Computed values

## RbIrSbO6 [P312]
MACE-MPA-0 (machine-learned potential) results
lowest optical phonon at the zone centre (negative if imaginary): 53.85 cm⁻¹

## C24H18N6 [P-1], at 1.5 GPa
rVV10 results
remark: doubtful: the cell isn't fully relaxed
lowest optical phonon at the zone centre (negative if imaginary): 53.48 cm⁻¹

## Cr2Fe2PtNi3 [I4mm]
PET-OMat-S (machine-learned potential) results
lowest optical phonon at the zone centre (negative if imaginary): 95.36 cm⁻¹

## CsInSe [P4/nmm]
DFT-PBEsol results
lowest optical phonon at the zone centre (negative if imaginary): -54.60 cm⁻¹
onset of strong absorption (10 per μm): 1.839 eV
reflectance at 589 nm: 33.06 %
refractive index at 589 nm: 3.585
extinction coefficient at 589 nm: 0.633
refractive index at 193 nm: 1.178

## C4H4N6S2 [C2/c], at 8 GPa
r2SCAN+D3(BJ) results
lowest optical phonon at the zone centre (negative if imaginary): 64.52 cm⁻¹

## Cu3TeS3F [R3m]
DFT-r2SCAN results
lowest optical phonon at the zone centre (negative if imaginary): 39.45 cm⁻¹

## AlNbRu2Co2 [Imm2]
DFT-PBEsol results
lowest optical phonon at the zone centre (negative if imaginary): -81.94 cm⁻¹

## ordered Al0.5Ga0.5 [R-3m], -0.5% biaxial strain in the (0001) plane
DFT (LDA) results
remark: doubtful: the k-mesh, or the interpolation on it, may be too coarse
lowest optical phonon at the zone centre (negative if imaginary): 88.98 cm⁻¹

## ordered GeS0.5Se0.5 [P4/mmm]
DFT-PBEsol results
lowest optical phonon at the zone centre (negative if imaginary): -110.4 cm⁻¹

## CoAg2AuIn2 [P-4m2]
MACE-MPA-0 (machine-learned potential) results
lowest optical phonon at the zone centre (negative if imaginary): 42.76 cm⁻¹

## Sr2ScInTe4 [P2/m]
DFT-PBEsol results
lowest optical phonon at the zone centre (negative if imaginary): 38.72 cm⁻¹

## ordered In0.5Ga0.5N [R-3m]
DFT-r2SCAN results
lowest optical phonon at the zone centre (negative if imaginary): 136.2 cm⁻¹

## Pt3C [P6_322]
DFT-PBEsol results
lowest optical phonon at the zone centre (negative if imaginary): 63.26 cm⁻¹
reflectance at 589 nm: 49.44 %
extinction coefficient at 193 nm: 2.003

## ordered Cd0.4Hg0.2Zn0.4Te [I-4m2]
PET-MAD-S 1.6+D3(BJ) (machine-learned potential) results
lowest optical phonon at the zone centre (negative if imaginary): 25.22 cm⁻¹

## C3H20Cl2N2O5Pt [P-1], at 1 GPa
MACE-MPA-0+D3(BJ) (machine-learned potential) results
lowest optical phonon at the zone centre (negative if imaginary): -116.5 cm⁻¹

## Cd5ZnS2Te4 [P3m1]
Stillinger-Weber (force field) results
lowest optical phonon at the zone centre (negative if imaginary): 29.58 cm⁻¹

## Sc2Rh4ZnPb [R-3m]
DFT-PBEsol results
lowest optical phonon at the zone centre (negative if imaginary): 99.15 cm⁻¹

## TiCo3Al2 [P4/mmm]
DFT-PBEsol results
lowest optical phonon at the zone centre (negative if imaginary): 150.8 cm⁻¹

## Pb5HgSSe5 [R3]
PET-MAD-S 1.6 (machine-learned potential) results
lowest optical phonon at the zone centre (negative if imaginary): -31.20 cm⁻¹

## SrIn2As2 [R-3m]
SevenNet-l3i5 (machine-learned potential) results
lowest optical phonon at the zone centre (negative if imaginary): 46.88 cm⁻¹

## FePtPdNi [Pmm2]
EAM (force field) results
lowest optical phonon at the zone centre (negative if imaginary): 69.64 cm⁻¹

## BaNaBiS3 [P21/m]
MACE-MPA-0 (machine-learned potential) results
lowest optical phonon at the zone centre (negative if imaginary): 29.78 cm⁻¹

## LaPt3B [P4mm]
DFT-HSE06 results
lowest optical phonon at the zone centre (negative if imaginary): 79.43 cm⁻¹

## C20H13Br2Sb [P-1]
rVV10 results
remark: doubtful: it relaxed to a cell whose proportions differ from the given one's by over 8%
lowest optical phonon at the zone centre (negative if imaginary): 24.69 cm⁻¹